First-principles data

Crystal; Space group; Method; Remark; Magnetic moment per atom [μB per atom]
Ti4Cr2AlSn; P-4m2; r²SCAN; -; 0.11
La2PtO5; P21/c; r²SCAN; -; 0.00
HfMoO4; Pc; r2SCAN+U; the magnetic order is undecided; 0.33
Ni3VO5; P-1; r2SCAN+U; -; 0.06
YNi2; Cmcm; r²SCAN; -; 0.00
Cu2CdSiTe2Se2; Fmm2; HSEsol; -; 0.00
Ba2Sb2O5; Pnma; r²SCAN; -; 0.00
Ti2RuSi; Cm; r²SCAN; -; 0.01
Ti2Ru2Si; P63/mmc; r²SCAN; -; 0.00
KMn3Fe2O8(OH)3; P6_3/m; r2SCAN+U; -; 0.00
Zn2CrS4; P1; r2SCAN+rVV10; the magnetic order is undecided; 0.42
ZnRu2O5; P6_3/mmc; r²SCAN; -; 0.00
FeCo3Al4; P4/mmm; r²SCAN; -; 0.10
Ruddlesden-Popper Ba3Zr2S7; P4_2/mnm; r2SCAN+rVV10; -; 0.00
Ag3Fe3Sc2O3F12; R32; r²SCAN; -; 0.00
GdY3RuI5; P1; r²SCAN; the magnetic order is undecided; 0.78